Computed values

We ran MACE-MPA-0 (machine-learned potential) on GaSb in P4/mmm (on the lattice of AlSb) and found that its lowest optical phonon at the zone centre (negative if imaginary) is 58.87 cm⁻¹.
We ran PBE on Zr3SiO8 in P2/m and found that its theoretical band gap is 2.6 eV.
We ran PBE on CrNb2P in No. 5 and found that its energy of formation is -0.4 eV per atom.
When GeHfO8SiSn in No. 44 is calculated with PBE, the theoretical band gap is 1.8 eV.
We ran optB88-vdW on Cl3Cu4I in No. 215 and found that its hole mass (harmonic mean over directions) is 0.678 m_e.
When Mg5Zn2O7 in I4/mmm (+2.4% uniaxial strain along [001]) is calculated with PBE, the mean electron mass is 0.29 electron masses.
When Al3B5N8 in No. 25 (at 1.5 GPa) is calculated with PBE0@PBE, the theoretical smallest direct gap is 4.963 eV.
We ran PBE on Be2PtRu in No. 123 (at 2 GPa) and found that its density of states within about 0.2 eV of the Fermi level is 0.587 states/eV per atom and its mean Fermi velocity is 4.994 10⁵ m/s.
When NbP2Ta in No. 25 is calculated with PET-OMAD-S (machine-learned potential), the bulk modulus is 186 GPa.
We ran r2SCAN on GePd2Si in No. 99 (+1.5% shear deformation between [110] and [001]) and found that its mean distance to the nearest neighbour is 2.496 Å, its shortest distance from Ge to its first shell of neighbours is 2.487 Å and its longest distance from Ge to its first shell of neighbours is 2.607 Å.
We ran PET-MAD-S 1.6 (machine-learned potential) on CGe2Si in No. 8 (+4.5% [001] uniaxial strain, lateral dimensions fixed) and found that its energy relative to the unstrained cell is 21.97 meV/atom and its uniaxial stress, positive in tension is 9.245 GPa.
When zirconium monogermanide in No. 63 is calculated with PBE, the volume is 22 Å³ per atom.
When HgTe2Zn in No. 115 ((110) biaxial strain, ε∥ = +3%, ε⊥ = 0) is calculated with PET-OMat-S (machine-learned potential) (remark: without LO-TO splitting), the top optical phonon is 146 cm⁻¹.
We ran PET-OMAD-S (machine-learned potential) on MoO12W3 in No. 107 ((001) biaxial strain, ε = +1%) and found that its energy relative to the unstrained cell is 3.705 meV/atom and its mean in-plane stress, positive in tension is 4.256 GPa.
When rock-salt RbF in Fm-3m is calculated with PBEsol, the density is 3.885 g/cm³, the mean distance to the nearest neighbour is 2.816 Å, the lattice constant a is 5.632 Å and the mean distance from the Rb site to its 6 nearest neighbours is 2.816 Å. In experiments on it, the density is 3.74 g/cm³ (rock-salt) and a = 5.652 Å (fcc, 298 K).
When RhZn in No. 221 is calculated with PBEsol, the density of states within about 0.2 eV of the Fermi level is 0.794 states/eV per atom, the mean Fermi velocity is 4.663 10⁵ m/s, the shear modulus (Hill average) is 84.21 GPa, the Young's modulus (Hill average) is 221.7 GPa, the elastic constant C11 is 266.9 GPa and the elastic constant C12 is 168.4 GPa.
We ran HSE06@PBE on Pb2S3SeSn2 in No. 6 (remark: doubtful: the step to a band edge, which was taken from another method's bands, may not hold here) and found that its theoretical band gap is 0.0 eV.
When tantala in No. 59 is calculated with PBE (remark: doubtful: it includes the strain energy of another functional's geometry), the energy of formation is -2.9 eV per atom. Measurements on Ta2O5 (β, orthorhombic) find a formation enthalpy of -2047.3 kJ/mol.
When LiNa2Te3 in No. 63 is calculated with PET-OMat-S (machine-learned potential), the energy of formation is -0.7 eV per atom.
When hexagonal yttrium orthoaluminate is calculated with PBEsol, the static permittivity is 16. Experimentally, YAlO3 (Pnma) has a static permittivity of 16 (298 K).
When La3O6Y in No. 156 is calculated with PBE (remark: doubtful), the mean electron mass is 1.68 electron masses.
We ran PBEsol on ClI2NY2 in No. 115 and found that its hole mass (harmonic mean over directions) is 0.412 m_e.
When O6PbSnSr2 in No. 123 is calculated with PBE, the volume is 15 Å³ per atom.
When Cd3SeTe2 in P3m1 (at 3 GPa) is calculated with PET-MAD-S 1.6 (machine-learned potential) (remark: without LO-TO splitting), the top optical phonon is 193 cm⁻¹.